InCu$_{2}$Sb (R-3m, #166) | PBEsol | E$_{f}$ 0.19 eV atom⁻¹
La$_{3}$YTeSe$_{3}$At$_{4}$ (Cm, #8) | rVV10 | E$_{f}$ -1.63 eV atom⁻¹
Cs$_{2}$LiIrBr$_{6}$ (P-3m1, #164) | TM | E$_{f}$ -1.40 eV atom⁻¹
Al$_{2}$CO (P-4m2, #115) | r2SCAN | E$_{f}$ -1.47 eV atom⁻¹
PbMg2CdTeSSe2 (P1) | r2SCAN | E$_{f}$ -0.96 eV atom⁻¹
Ti2AlN (P63/mmc) | PBEsol | E$_{f}$ -1.29 eV atom⁻¹
Pb2Sb2O7 (Imma) | r2SCAN+rVV10 | E$_{f}$ -1.57 eV atom⁻¹
PbZnSeTe (R3m, #160) | SevenNet-l3i5+D3(BJ) (machine-learned potential) | E$_{f}$ -0.36 eV atom⁻¹
ScPt$_{5}$P (P4/mmm, #123) | PBEsol | E$_{f}$ -0.88 eV atom⁻¹
MgCdHgMnO$_{4}$ (Cm, #8) | r2SCAN (remark: not the ground state) | E$_{f}$ -1.53 eV atom⁻¹
Sr$_{3}$Al$_{2}$Se$_{6}$ (I4/mmm, #139) | HSE06 (remark: doubtful: it includes the strain energy of another functional's geometry) | E$_{f}$ -1.54 eV atom⁻¹
Na2HgBr2Cl2 (Cmmm) | BEEF-vdW | E$_{f}$ -1.34 eV atom⁻¹